Calculated properties

compound & space group & theory & remark & elastic stiffness c44 [GPa] & ν_VRH & longitudinal wave speed cL in a polycrystal [km/s] & shear sound speed (polycrystalline) [km/s] & elastic Debye temperature θD [K] \\
\hline
RhCo3Ni2Al6 & I4/mmm & r²SCAN & doubtful & 144.3 & 0.243 & 7.072 & 4.121 & 595.7 \\